First-principles data

PBEsol run on chromium aluminum carbide MAX phase (P6_3/mmc) finished: volumetric mass density = 5.51 g/cc, signed distance to the hull of all other phases (positive above) = -48 meV/atom, Fermi-level density of states = 0.73 per eV per atom; vs expt.: density 5.24 g/cm³ (theoretical density from lattice parameters)
r2SCAN run on HgMoO4 (mercury(II) molybdate) (I4_1/a) finished: volumetric mass density = 7.68 g/cc, signed distance to the hull of all other phases (positive above) = 33 meV/atom, E_coh per atom = 4.45 eV per atom
r2SCAN+rVV10 run on Mg1 Se3 Zn2 (Cc) finished: volumetric mass density = 4.60 g/cc, signed distance to the hull of all other phases (positive above) = 20 meV/atom, E_coh per atom = 3.24 eV per atom
r2SCAN+rVV10 run on Cd2 Mg1 O3 (Imm2) finished: volumetric mass density = 5.68 g/cc, signed distance to the hull of all other phases (positive above) = 142 meV/atom, E_coh per atom = 3.91 eV per atom
r2SCAN run on Cu1 Mg2 (Fddd) finished: volumetric mass density = 3.52 g/cc, signed distance to the hull of all other phases (positive above) = -34 meV/atom, E_coh per atom = 2.54 eV per atom, Fermi-level density of states = 0.28 per eV per atom
r2SCAN run on B2 Ca1 La1 Pt8 (P6/mmm) finished: volumetric mass density = 14.88 g/cc, signed distance to the hull of all other phases (positive above) = -22 meV/atom, E_coh per atom = 6.15 eV per atom, Fermi-level density of states = 0.31 per eV per atom
r2SCAN run on Co5 Mo1 Ti6 (P4/mmm) finished: volumetric mass density = 6.82 g/cc, signed distance to the hull of all other phases (positive above) = 22 meV/atom, E_coh per atom = 5.12 eV per atom, Fermi-level density of states = 0.67 per eV per atom
r2SCAN run on orthorhombic antiperovskite Sr3SiO finished: volumetric mass density = 3.97 g/cc, signed distance to the hull of all other phases (positive above) = -19 meV/atom, E_coh per atom = 4.07 eV per atom
r2SCAN run on Cu1 Ge4 Y2 (P-1) finished: volumetric mass density = 6.41 g/cc, signed distance to the hull of all other phases (positive above) = 17 meV/atom, Fermi-level density of states = 0.24 per eV per atom
r2SCAN+U run on B2 O4 V1 (C2/c) finished: volumetric mass density = 4.04 g/cc, signed distance to the hull of all other phases (positive above) = -21 meV/atom
r2SCAN run on Fe15 W1 (Pm-3m) finished: volumetric mass density = 8.98 g/cc, signed distance to the hull of all other phases (positive above) = 33 meV/atom, E_coh per atom = 4.84 eV per atom, Fermi-level density of states = 0.69 per eV per atom
r2SCAN run on LaNb7O12 (P21/c) finished: volumetric mass density = 6.53 g/cc, signed distance to the hull of all other phases (positive above) = -7 meV/atom, E_coh per atom = 6.95 eV per atom
r2SCAN run on Bi2 Ca1 Mn1 (P4/nmm) finished: volumetric mass density = 7.52 g/cc, signed distance to the hull of all other phases (positive above) = -14 meV/atom, E_coh per atom = 2.98 eV per atom, Fermi-level density of states = 0.24 per eV per atom
r2SCAN run on monoclinic lanthanum borate finished: volumetric mass density = 5.11 g/cc, signed distance to the hull of all other phases (positive above) = 16 meV/atom, E_coh per atom = 7.06 eV per atom; vs expt.: density 5.12 g/cm³ (high-temperature monoclinic, X-ray density)
r2SCAN run on Cr2 Mo1 V8 (C2/m) finished: volumetric mass density = 6.94 g/cc, signed distance to the hull of all other phases (positive above) = 37 meV/atom, E_coh per atom = 4.55 eV per atom, Fermi-level density of states = 1.25 per eV per atom
r2SCAN run on Sr2NiRh (R3m) finished: volumetric mass density = 4.55 g/cc, signed distance to the hull of all other phases (positive above) = -34 meV/atom, E_coh per atom = 3.61 eV per atom, Fermi-level density of states = 1.09 per eV per atom